Simulation summary

## AbA–CaC–BcB–CaC–AbA–BcB-stacked 6-layer MoS2, registry given bottom first, anions in caps
LDA results
remark: not checked against measurements; the LDA lacks long-range dispersion
interlayer binding energy per unit area per interface: 12.56 meV/Å²

## parallel GaS bilayer along the AbbA BccB → AbbA CaaC sliding path, biaxial strain ε = -2%, site order: bottom to top, uppercase = anion
optB86b-vdW results
remark: not checked against measurements; this method probably binds layers somewhat too strongly
interlayer adhesion energy: 19.42 meV/Å²
sliding activation barrier Ea: 12.15 meV per unit cell
sliding energy barrier per unit area: 1.133 meV/Å²

## a parallel bilayer of BN sliding from Ab Bc to Ab Ca stacking, at -4% biaxial strain, sites lettered from the bottom, anions in capitals
rev-vdW-DF2 results
remark: not checked against measurements; this method probably binds layers somewhat too strongly
interlayer adhesion energy: 21.04 meV/Å²
sliding activation barrier Ea: 3.52 meV per unit cell
sliding energy barrier per unit area: 0.700 meV/Å²

## bilayer of MoSiGeN4 (N-Si-N-Mo-N-Ge-N from the bottom) sliding from AbBcBbA BaAcAaB to AbBcBbA CbBaBbC stacking, registry given bottom first, anions in caps
rev-vdW-DF2 results
remark: not checked against measurements; this method probably binds layers somewhat too strongly
interlayer binding energy (in AbBcBbA BaAcAaB stacking): 24.34 meV/Å²
sliding barrier (out of AbBcBbA BaAcAaB stacking): 39.77 meV per unit cell
sliding barrier per area (out of AbBcBbA BaAcAaB stacking): 5.259 meV/Å²
sliding barrier (out of AbBcBbA CbBaBbC stacking): 0.84 meV per unit cell